| compound | space group | case | theory | remark | result |
|---|---|---|---|---|---|
| IrO2(ads) → IrO(ads) + O(ads) on the Ir(100) surface | - | - | RPBE//rev-vdW-DF2 | - | activation barrier relative to the adsorbed reactant 0.30 eV |
| MgO | Fm-3m | B on Mg's site next to a vacancy of O, charge 0, spin 1/2, about Cs symmetry, nucleus: O with 5 Mg at 1.96 to 2.05 Å, 2.81 Å from the atom with the most spin, mean of 2 alike | PBEsol on HSE06 geometries | - | ¹⁷O isotropic hyperfine coupling constant -26.3 MHz; axial component of the ¹⁷O hyperfine tensor, (A∥ − A_iso)/2 -4.70 MHz; ¹⁷O quadrupolar coupling constant C_Q 1.52 MHz; site spin magnetisation (Voronoi-cell integration) 0.038 electrons |
| reaction IrCl(CO)* → IrCl* + CO* on Si-terminated IrSi(011) (axes b < a < c) precovered with 2.5 Cl per nm² | - | 1.57 nm² cell | optB88-vdW//rev-vdW-DF2 | the same calculation in rev-vdW-DF2 missed its lab check on clean surfaces' barriers | reverse reaction barrier with respect to separately adsorbed products 0.64 eV; transition-state destabilisation relative to the clean surface, both energies referenced to the gas (positive = less stable) 0.06 eV |
| parallel bilayer of MoSi2N4 with its upper layer shifted 5/12 of the cell's long diagonal from AbBcBbA AbBcBbA stacking | - | at -4% biaxial strain, sites lettered from the bottom, anions in capitals, AbBcBbA BcCaCcB is at 1/3 | r²SCAN+rVV10 | not checked against measurements | relative energy with respect to AbBcBbA BcCaCcB stacking 5.05 meV per unit cell; vertical distance between the nearest atomic planes of adjacent layers 3.024 Å; change in electrostatic potential from the bottom vacuum to the top vacuum 55.1 mV |
| amorphous SiO2 surface bearing 4.1 OH per square nanometer | - | etch step (*O)3SiF + HF(g) + iPrOH(g) → (*O)2SiF2 + *OH + CH3(CH(CH3)(OH))(g) (HF breaking the Si-O back bond, with iPrOH as the proton's relay), at the Si that starts bonded to F at 1.58, O at 1.60, O at 1.61 and O at 1.63 Å, whose 1.61 Å bond breaks, 1.45 nm² cell | HSE06-D3(BJ)//r²SCAN+rVV10 | not checked against measurements; one patch of a glass that a learned potential made; one site of one small amorphous model; the reference surface relaxed to a lower form; the surface is metastable, as it has a lower form | combined adsorption energy E_ads of both molecules in the pre-reaction complex (negative if favourable) -1.47 eV |
| amorphous oxide with a metal composition of In:Ga:Zn = 1:1:4 | - | O atom (neighbours Zn at 1.99 Å (which has 4 O), Zn at 2.07 Å (3 O), In at 2.11 Å (5 O), In at 2.22 Å (6 O); 3.22 Å from the defect) at an O vacancy (charge 0; the missing O was bonded to 4 Zn; nearest metals Zn at 1.6 Å, Zn at 1.7 Å, Zn at 1.8 Å, Zn at 1.8 Å and Ga at 3.5 Å), 1 eV broadening, energy scale calibrated to ZnO's measured peak | LAK with a full core hole on r²SCAN geometries | such values missed their lab check; a learned potential made the glass | O K-edge XANES onset energy at σ = 0.25 Mb 531.69 eV; center of gravity of the O K-edge absorption from 528 to 548 eV 538.48 eV; X-ray absorption peak energy E_p (O K edge, 1st of 2 peaks) 533.0 eV; energy of the 2nd of 2 maxima in the oxygen K-edge X-ray absorption spectrum 540.4 eV |
| InP (110) surface, otherwise clean | - | reaction AsHC(CH3)3* → AsH* + H* + CH2C(CH3)2(g) (β-hydride elimination; the group's β H atom goes to a surface P atom that is bonded to its site) at two bonded surface atoms (In-AsHC(CH3)3 and P-H), 1.47 nm² cell | transition-state theory on RPBE//r²SCAN+rVV10 | not checked against measurements; a lower path may exist | log10 k (k in s⁻¹) at 400 °C -1.6; log10 k (k in s⁻¹) at 550 °C 1.4; log10 k (k in s⁻¹) at 700 °C 3.4 |
| H interstitial close to the Ge(001)/Al2O3 interface | - | 0.2 Å into the Ge from interface 1, the upper (001) face of Ge against Al2O3, bonded to 1 O at charge +1, bonded to 1 Ge at charge -1, Fermi level at the VBM of Ge, against H2 molecules | HISS | one site in one model; not checked against measurements | formation energy, charge state -1 0.72 eV |
| beta-gallia | C2/m | F_O-Be_Ga associate, charge +1, spin 1/2, on the Ga site with 4 O at a mean 1.84 Å and the O site with 3 Ga at a mean 1.91 Å, about C1 symmetry, nucleus: Ga with 6 O at 1.91 to 2.13 Å, 2.13 Å from the atom with the most spin | r²SCAN on HSE06 geometries | the isotropic part lacks core polarization; in a test radical the isotropic part was over 25% off the all-electron value | ⁶⁹Ga isotropic hyperfine coupling -34.7 MHz; anisotropic part (A∥ − a_iso)/2 of the ⁶⁹Ga hyperfine interaction -0.64 MHz |
| rock-salt AlN co-doped with 4.17 at.% In and 4.17 at.% Y (cation basis) | - | stress-free, one quasi-random Al44In2Y2N48 cell | r²SCAN+rVV10 | - | effective coordination number around N 5.8; average bond length of N 2.046 Å |
| CH3-precovered (6.5 nm⁻²), Si-terminated TaSi2(10-12) with adsorbed TaI5 | - | 1.53 nm² cell | optB88-vdW//rev-vdW-DF2 | the same calculation in rev-vdW-DF2 missed its lab check on clean surfaces; the surface itself rearranges; an adsorbed state may be short-lived | binding energy to the surface (negative if bound) -1.17 eV |
| reaction MoH2Cp2* → MoH2(cyclo[CCHCHCHCH])(Cp)* + H* on Mo(110) precovered with 11.4 H per nm² | - | 1.75 nm² cell | optB88-vdW//rev-vdW-DF2 | the same calculation in rev-vdW-DF2 missed its lab check on clean surfaces' barriers; an adsorbate's ring lies on the surface, and has nearly left its metal; an adsorbed state may be short-lived; the barrier may be far too high, as the path may not begin at the reactant's lowest pose | activation barrier relative to the adsorbed reactant 1.15 eV |
| the reaction Rh(EtCp)(cod)* → Rh(cod)* + (EtCp)* on Rh(211) precovered with 1.1 (EtCp) per nm² | - | 1.78 nm² cell, cod: 1,5-cyclooctadiene | harmonic transition-state theory on RPBE//rev-vdW-DF2 | an adsorbate's ring lies on the surface, and has nearly left its metal; may be too fast, as any rise to the separated fragments isn't counted; the reactant is unbound in this method, so this means little | log10 of the rate constant of the forward reaction in s⁻¹ at 200 °C 2.9; log10 of the rate constant of the forward reaction in s⁻¹ at 300 °C 4.6; log10 of the rate constant of the forward reaction in s⁻¹ at 400 °C 5.8 |
| Al on Si's site near the interface of SiO2 on the polar faces of Al0.25Ga0.75N | - | 1.7 Å into the amorphous SiO2 from interface 1, the metal face, (0001), of Al0.25Ga0.75N against SiO2, at a site bonded to 4 O | r²SCAN | one site in one model; shallow levels aren't counted | q(E_F = E_VBM), Al0.25Ga0.75N 0.00 e; favored charge state under n-type-limit conditions, E_F = E_C of Al0.25Ga0.75N -1 e |
| elementary step C2H2* → 2CH* on CoSi2(110) (Co/Si-terminated) | - | - | optB88-vdW//rev-vdW-DF2 | not checked against measurements | ΔE of reaction with adsorbates at infinite separation 0.27 eV |
| SiCl4* → SiCl3* + Cl* on the Ni-terminated (100) surface of δ-Ni2Si (b < a < c setting) with 2.9 PF3/nm² preadsorbed | - | 1.05 nm² cell | rev-vdW-DF2 | this method missed its lab check on clean surfaces' barriers; the layer rearranges into a higher form than its reference, and a lower one may exist; any barrier to entering the layer is left out; the saddle is mainly another motion than the bond's breaking | apparent activation energy relative to the gas-phase reactant -0.19 eV |